Computed values

We ran LAK on r²SCAN geometries on a Zn atom (bonded to 4 O; 3.33 Å from the defect) at an O vacancy holding two H (charge +2; as one H on metal and a hydroxyl; the missing O was bonded to 1 In, 1 Ga and 1 Zn; nearest metals Zn at 1.7 Å, Ga at 2.0 Å, In at 2.8 Å, Zn at 3.3 Å and Zn at 3.3 Å) in amorphous indium gallium zinc oxide with an atomic ratio of In:Ga:Zn = 5:1:6 (remark: such values missed their lab check; a learned potential made the glass) and found that its electric quadrupole interaction constant C_Q(⁶⁷Zn) is 23.9 MHz. When a single Ge dopant replacing a host atom 4.6 Å under the Ta(110) surface is calculated with RPBE on rescaled rev-vdW-DF2 geometries (remark: the same calculation in rev-vdW-DF2 missed its lab check on pure metals), the substitution energy E_sub (Ge on the Ta site, elemental solid reference states) is -0.28 eV. We ran r²SCAN with HSE06 band edges on a Mo_Sc center in bixbyite scandia (Wyckoff 8a site, 6-fold coordinated by O, mean neighbour distance 2.12 Å) (remark: such peaks were too low in GaN) and found that its PL peak position for radiative electron capture by the +2 charge state is 2.13 eV. We ran HSE06 on (Mg, Ta)-codoped w-AlN with Mg on 25% and Ta on 12.5% of cation sites (zero pressure, one Al30Mg12Ta6N48 SQS) and found that its open-circuit LA velocity along c, v_L^D is 7.88 km/s. We ran r²SCAN+rVV10 on the reaction O-H* + MoO2Cl2 → O-MoO2Cl* + HCl at a full inhibitor layer of butylphosphonic acid (bound by BuPO3H2 + OH* → PC4H10O3* + H2O; 3.4 per nm²) on amorphous SiO2 with 4.1 OH per nm² (1.45 nm² cell) (remark: an unconfirmed saddle; one patch of a glass that a learned potential made; the slab has a lower form) and found that its transition-state H–Cl distance (reacting atoms) is 1.41 Å, its transition-state Mo–O distance (reacting atoms) is 2.24 Å, its transition-state O–H distance (reacting atoms) is 1.48 Å and its transition-state Mo–Cl distance (reacting atoms) is 2.63 Å. When a Ga atom (bonded to 4 O; 3.12 Å from the defect) at an O vacancy holding two H (charge 0; as two H on metals; the missing O was bonded to 3 In; nearest metals In at 1.7 Å, In at 2.3 Å, In at 2.3 Å, In at 3.1 Å and In at 3.6 Å) in amorphous indium gallium zinc oxide with an atomic ratio of In:Ga:Zn = 10:1:1 is calculated with HSE06 on r²SCAN geometries (remark: such values missed their lab check; a learned potential made the glass; the sign means little, as η is near 1), the ⁷¹Ga quadrupolar coupling constant C_Q is -14.9 MHz. We ran PBE0-D3(BJ)//ωB97X-D3(BJ) on the formation of the PtO⁺/O⁻ ion pair in electron collisions with free PtO2 molecules (remark: not checked against measurements) and found that its minimum energy thermochemically required for the reaction at 0 K is 12.89 eV. When a Mg_Al center in zinc-blende aluminum phosphide (q = -1, defect density 1×10²⁰ cm⁻³, RTA at 300 K, without phonon-carrier scattering) is calculated with r²SCAN + T-matrix and Boltzmann transport (remark: this method missed its lab check on dopants that give free carriers; the defect's scattering is probably a little low), the cut-off frequency below which phonon modes account for 50% of the lattice heat conduction is 2.7 THz and the phonon mean-free-path threshold below which 50% of heat conduction occurs is 270 nm. When monolayer NbOBr2 in the NbOI2 structure (at +4% strain along the halogen-bridged axis with the other axis held, uniform polarization reversal at fixed lattice) is calculated with PBEsol (remark: not checked against measurements), the switching barrier is 8.77 meV per 8-atom cell. We ran BEEF-vdW on rev-vdW-DF2 geometries on an ordered monolayer of the sulfonic acid C10H5F17O3S (R-SO3H → RSO3* + H*, R = 1H,1H,2H,2H-perfluorodecyl, H* on a surface anion) on pristine (001) facet of monoclinic-phase WO3 (coverage 3.69 molecules nm⁻², 2 per surface cell) (remark: this kind of calculation missed its lab check; such changes were mostly too negative; protons moved, so the layer isn't quite the equation's product) and found that its work function shift ΔΦ on coating (vacuum-level step, excluding band bending) is 0.20 eV. We ran r²SCAN on an O atom (bonded to 4 Zn; 3.17 Å from the defect) at an O vacancy holding two H (charge +2; as one H on metal and a hydroxyl; the missing O was bonded to 4 Zn; nearest metals Zn at 2.0 Å, Zn at 2.3 Å, Zn at 2.3 Å, Zn at 2.3 Å and Zn at 3.5 Å) in amorphous indium gallium zinc oxide with an atomic ratio of In:Ga:Zn = 1:1:4 (remark: such values missed their lab check; a learned potential made the glass) and found that its ¹⁷O quadrupole coupling constant (C_Q) is -3.11 MHz and its electric-field-gradient (EFG) asymmetry η is 0.34. We ran r²SCAN+rVV10 on the reaction Ru(dmpd)2 → C14H21Ru* + H* (by C-H scission; Ru(dmpd)2 = bis(2,4-dimethylpentadienyl)ruthenium) at a full inhibitor layer of butanethiol (bound by BuSH → C4H9S* + ½ H2; 5.7 per nm²) on bare Ru(0001) (1.57 nm² cell) (remark: not checked against measurements; a surface atom is drawn up, over an unknown barrier; from a constrained structure, not a true saddle) and found that its transition-state energy referenced to the reactants at infinite separation is 5.80 eV, its activation barrier from the adsorbed state is 6.35 eV and its ΔE‡ shift of the TS level by the inhibitor (inhibited − uninhibited, best site on each) is 9.45 eV. We ran harmonic transition-state theory on r²SCAN+rVV10//rev-vdW-DF2 on the reaction Al(C2H5)3* + NiCl2* → Al(C2H5)3Cl* + NiCl* on Al/Ni-terminated NiAl(110) (remark: the same calculation in rev-vdW-DF2 missed its lab check on barriers; the saddle is only one stage's, and another may be higher; DFT didn't follow the whole path) and found that its 200 °C forward rate constant per site at unit coverages, log10(k/s⁻¹) is 3.2, its 300 °C forward rate constant per site at unit coverages, log10(k/s⁻¹) is 5.1, its 400 °C forward rate constant per site at unit coverages, log10(k/s⁻¹) is 6.5 and its log10 of the reverse rate coefficient in s⁻¹ per surface site at 300 °C, for unit coverages of the reacting species is 9.0. When the gas-phase dissociative electron attachment e⁻ + As(NMe2)3 → As(NMe2)2 + NMe2⁻ is calculated with ωB97M-V//ωB97X-D3(BJ) (remark: not checked against measurements), the minimum energy thermochemically required for the reaction at 0 K is 1.97 eV. When a v_O center in rutile titanium dioxide (charge 0, spin 1, about C1 symmetry, nucleus: Ti with 6 O at 1.98 to 2.05 Å, 5.45 Å from the atom with the most spin) is calculated with HSE06 (remark: not checked against measurements), the ⁴⁷Ti quadrupolar coupling constant is 33.9 MHz and the EFG asymmetry (V_xx − V_yy)/V_zz is 0.16. We ran binary-encounter-Bethe (BEB) theory on Hartree-Fock orbitals with an ωB97M-V threshold on gaseous Si(OH)2(OEt)2 (name: diethoxydihydroxysilane) (remark: not checked against measurements) and found that its total electron-impact ionization cross section at 100 eV is 18.7 Å², its total electron-impact ionization cross section at 200 eV is 15.6 Å², its total electron-impact ionization cross section at 500 eV is 9.50 Å² and its total electron-impact ionization cross section at 1000 eV is 5.84 Å². When Sn in place of one Rh atom in the top plane of the Rh(110) surface is calculated with r²SCAN+rVV10 on rescaled rev-vdW-DF2 geometries (remark: the same calculation in rev-vdW-DF2 missed its lab check on pure metals; reference state: run without spin, though it may be magnetic), the seg. energy (ref. like site at depth 5.2 Å, negative favors this site) is -1.79 eV. When water attack facilitated by HF(aq) on the SiN_x model cluster Si(NHSiH3)2F-NHSiH3 with rupture of the Si–N bond (3 added explicit waters, c(etchant) = 1 mol/L, along the associative path) is calculated with r²SCAN-D4/SMD//B3LYP-D4 (remark: this method missed its lab check; ωB97M-V's Si-N barriers are far below those from measured etch rates), the ΔG‡ at 25 °C (maximum rise in G from the reactants or any prior on- or off-path minimum) is 54.9 kJ mol⁻¹ and the log10(k_Eyring/s⁻¹) per bond at 25 °C with 1 mol/L etchant is 3.2. We ran harmonic transition-state theory on r²SCAN+rVV10//rev-vdW-DF2 on CHCO* → CHC* + O* on Mo(321) (remark: the same calculation in rev-vdW-DF2 missed its lab check on barriers) and found that its base-10 logarithm of the forward reaction rate constant in s⁻¹ at 200 °C is 9.9, its base-10 logarithm of the forward reaction rate constant in s⁻¹ at 300 °C is 10.5, its base-10 logarithm of the forward reaction rate constant in s⁻¹ at 400 °C is 10.9 and its log10 of the reverse rate coefficient in s⁻¹ per surface site at 300 °C, for unit coverages of the reacting species is -6.0. When an unsupported 8-cation-layer (011) slab cleaved from ferroelectric o-Hf0.5Zr0.5O2 (Pca21) (polar axis c, Hf and Zr in alternate planes, with 1 × (3 O replaced by 2 N) on each face per 37 Å² cell) is calculated with r²SCAN on r²SCAN+rVV10 geometries (remark: not checked against measurements; includes the effect of the field from its faces' net charge), the slab excess energy over the bulk crystal and isolated NH3 and H2O at 0 K, divided by the combined area of both faces is 3.541 J/m² and the formation energy relative to bulk monoclinic P21/c and gas-phase NH3 and H2O at 0 K is 1090.1 meV per cation. When the reaction O-H* + Si2Cl6 → O-Si(SiCl3)Cl2* + HCl (first ligand exchange; SiCl3 = trichlorosilyl) on amorphous InGaZnO4 with a surface OH concentration of 6.9 per nm² (1.16 nm² slab cell) is calculated with transition-state theory on HSE06-D3(BJ)//r²SCAN+rVV10 (remark: r2SCAN+rVV10 missed its lab check on barriers; a barrierless path may exist; a more strongly bound state lies off this path; one patch of a glass that a learned potential made; the products lie above the transition state), the log10[k(100 °C)/s⁻¹], starting from the adsorbed state is 8.0, the log10[k(200 °C)/s⁻¹], starting from the adsorbed state is 9.0, the log10[k(300 °C)/s⁻¹], starting from the adsorbed state is 9.6 and the log10[k(400 °C)/s⁻¹], starting from the adsorbed state is 10.0. We ran HSE06 on a regular O atom near the interface of amorphous HfO2 on amorphous InGaZnO4 (5.6 Å into the amorphous HfO2 from interface 2, total charge +1, reaction: among the atoms of O-H, a step that breaks O-H and forms Zn-O, Hf-O, Hf-H and O-H) (remark: one path at one site in one model; not checked against measurements) and found that its ΔE_rxn is -0.43 eV. When a Zn atom (neighbours O at 1.96 and 1.96 Å; H at 1.62 and 1.72 Å; nearest metal Zn at 2.75 Å; 1.62 Å from the defect) at an O vacancy holding two H (charge 0; as two H on metals; the missing O was bonded to 4 Zn; nearest metals Zn at 1.7 Å, Zn at 1.8 Å, Zn at 2.8 Å, Zn at 2.9 Å and Zn at 3.7 Å) in a-GaZnO (Ga:Zn = 1:5) is calculated with r²SCAN (remark: such values missed their lab check; a learned potential made the glass), the electric quadrupole interaction constant C_Q(⁶⁷Zn) is -16.2 MHz and the electric-field-gradient (EFG) asymmetry η is 0.46. We ran B2GP-PLYP-D3(BJ)//ωB97X-D3(BJ) on the gas-phase ion-pair formation e⁻ + AlCl2(dmae) → AlCl2⁻ + dmae⁺ (rearranged) + e⁻ (dmae: 2-dimethylaminoethoxo) (remark: not checked against measurements) and found that its minimum energy thermochemically required for the reaction at 0 K is 8.74 eV. When a Sc_Ge center in alpha-germanium telluride (R3m) is calculated with HSE06, the nearest-neighbor Sc-Te distance (charge state +1) is 2.92 Å and the distance of the Sc atom from the lattice site, charge +1 is 0.35 Å. When layered hexagonal (held flat) Al0.75Sc0.25N with Mg on 6.25% of the cation sites and compensating vacancies on 2.08% of the N sites (stress-free, one quasi-random Al33Sc12Mg3N47 cell) is calculated with HSE06 on r²SCAN+rVV10 geometries (remark: not checked against measurements), the valence-band-edge shift from the wurtzite phase, referenced to the anions is 0.99 eV and the conduction band edge position relative to the wurtzite conduction band edge, aligned at the anions is 0.10 eV. We ran r²SCAN + T-matrix and Boltzmann transport on As on Al's site in alpha-Al2O3 (R-3c) (charge -2, As relaxed off the site, no free-carrier scattering, 1e20 defects/cm³, 300 K, relaxation-time approximation) (remark: this method missed its lab check on dopants that give free carriers; the defect's scattering is probably a little low) and found that its cut-off frequency below which phonon modes account for 50% of the lattice heat conduction is 3.6 THz and its phonon mean-free-path threshold below which 50% of heat conduction occurs is 46 nm. We ran r²SCAN on wurtzite GaN alloyed with La at 33.3% of the cation sites (film orientation (0001), -2% biaxial strain, single quasi-random Ga32La16N48 supercell, mono-domain) (remark: not checked against measurements) and found that its stress-form piezoelectric constant (e31) is -0.97 C m⁻², its stress-form piezoelectric constant (e15) is -0.77 C m⁻² and its substrate-clamped piezoelectric coefficient (e31,f) is -1.05 C m⁻². When the electron-induced cleavage of a free (SiF3)2O molecule into neutral SiF3O, the SiF3⁺ fragment ion and 2 outgoing electrons (parent molecule: hexafluorodisiloxane) is calculated with r²SCAN-D4//ωB97X-D3(BJ) (remark: not checked against measurements), the minimum energy thermochemically required for the reaction at 0 K is 15.41 eV. When an In atom (bonded to 5 O; 3.96 Å from the defect) at an O vacancy (charge 0; the missing O was bonded to 3 In and 1 Ga; nearest metals Ga at 1.4 Å, In at 1.8 Å, In at 2.3 Å, In at 2.9 Å and Ga at 3.7 Å) in amorphous indium gallium zinc oxide with an atomic ratio of In:Ga:Zn = 3:2:1 is calculated with r²SCAN (remark: not checked against measurements; a learned potential made the glass; the structure isn't a minimum in HSE06; with the core hole its sign may differ), the In 1s XPS binding energy shift (initial-state approximation) referenced to the mean of all In sites in the defect-free film is -0.05 eV and the initial-state In 1s core-level binding energy shift relative to the same atom in the defect-free structure is -0.16 eV. We ran RPBE//rev-vdW-DF2 on the bimolecular step Ti(N(CH3)2)2Cl2(ad) + Al(CH3)2(ad) → Ti(N(CH3)2)2Cl(ad) + Al(CH3)2Cl(ad) on the Al-terminated γ-TiAl(110) slab and found that its activation energy E_a (reference: reactants adsorbed separately) is 0.71 eV. We ran ωB97M-V//ωB97X-D3(BJ) on the silylation channel of the gas-phase CuI + SiH4 reaction leading to Cu(SiH3) + HI and found that its κ_Eck at 100 °C for the highest-lying TS is 1, its κ_Eck at 200 °C for the highest-lying TS is 1, its κ_Eck at 300 °C for the highest-lying TS is 1 and its κ_Eck at 400 °C for the highest-lying TS is 1.